Calculated properties

MgZn2SeTe2 (space group Imm2) was studied in rev-vdW-DF2, where its average volume per atom equals 28 A^3/atom.

CdBi$_2$HfO$_6$ (space group R3) was studied in SevenNet-0 (machine-learned potential), where its bulk modulus equals 84 GPa.